At the transition-state theory on RPBE//r2SCAN+rVV10 level, the etch step (*Si)SiF3 + HF(g) + H2O(g) → *SiH + H2O(g) + SiF4(g) (HF breaking the last Si-Si back bond, with H2O as the proton's relay) on H-terminated Si(111) (one H per surface Si atom) (A_cell = 1.15 nm²) (remark: r2SCAN+rVV10 missed its lab check on barriers; a lower path may exist) shows a log10 of the forward rate constant (s⁻¹) at 25 °C, starting from the adsorbed reactant of -19.7.

At the HSE06 level, Cr on Si's site in Si2N2O in Cmc21 (in its lowest form at each charge) (remark: not checked against measurements) shows a (-1/-2) CTL above the VBM of 5.06 eV, a pressure derivative of the (-1/-2) level position above the valence-band maximum of 31 meV/GPa and a ∂(E_CBM − ε(-1/-2))/∂P of 26 meV/GPa.